DFT results

beta-Sn3N4 [P63/m] by r2SCAN meta-GGA → ΔEf 0.21 eV per atom
GeSb2Se2Te2 [R3m], freestanding sheet, 1 layer by PET-MAD-S 1.6 (machine-learned potential) (remark: doubtful: it includes the strain energy of another functional's geometry) → ΔEf -0.11 eV per atom
alpha-ZrSi [Pnma] by PET-OMAD-S (machine-learned potential) → ΔEf -1.03 eV per atom; vs experimental value: formation enthalpy = -37 kcal/mol, or -0.802 eV/atom (FeB type, 298 K)
CdTeMoO6 [P-421m] by r2SCAN+D3(BJ) → ΔEf -1.71 eV per atom
AlGa2As3 [P3m1] by r2SCAN meta-GGA → ΔEf -0.51 eV per atom
Mn3Fe3Sb2P [P-6] by DFT (PBEsol) (remark: doubtful: it relaxed to a cell whose proportions differ from the given one's by over 8%) → ΔEf -0.10 eV per atom
Ru2RhAl3 [P-3m1] by rVV10 → ΔEf -0.79 eV per atom
Sn2GeSe6 [C2/m] by PBE+D3(BJ) → ΔEf -0.28 eV per atom